Computed values

DFT (r2SCAN) predicts that monoclinic Cs2Hf2O5 (C2/m) has a splitting of the top two valence bands of 0.09 eV.
DFT (r2SCAN) gives Y3AgAl8 (R3m) a reflectivity (450 nm) of 60 %, a reflectivity (550 nm) of 63 %, a reflectivity (633 nm) of 62 % and a reflectivity (650 nm) of 61 %.